Crystal	System	Functional	Remark	net growth per cycle (GPC) of Mo at 300 °C [atoms/nm²]
MoO2I2/H2O thermal ALD process for Mo on Mo(111)	doses: 10 Pa for 2 s then 100 Pa for 10 s, with 5 s purges	a mean-field microkinetic model on RPBE//rev-vdW-DF2 (worse than guessing on published processes)	this model missed its lab check; a real surface may go on oxidising; saturation is unsure, as dense layers rebuild the surface; no growth of Mo, with solid Mo4O11 favoured; that may be false, as this functional puts deposition too far uphill; the outcome rests on a by-product's vapour pressure, which is very unsure	-0.14